Computed values

When the (0 1 0) face of marcasite-type RuSb<sub>2</sub> in Pnnm (10.0 Å thick film) is calculated with r2SCAN, the surface energy γ is 1.20 J/m².
When the (0 1 0) face of ordered W<sub>0.5</sub>Mo<sub>0.5</sub> in Cmmm (8.9 Å thick film) is calculated with LDA (VWN) (remark: doubtful: it includes the strain energy of another functional's geometry), the surface energy γ is 3.42 J/m².